Calculated properties

r2SCAN meta-GGA predicts that an O atom (bonded to 4 Zn at 1.94 to 2.02 Å) in non-crystalline Ga-Zn oxide of metal composition Ga:Zn = 1:2 (defect-free, melt-quenched sample 4) (remark: such values missed their lab check; a learned potential made the glass) has a quadrupole coupling C_Q of ¹⁷O of -2.50 MHz and a field-gradient asymmetry η of 0.63.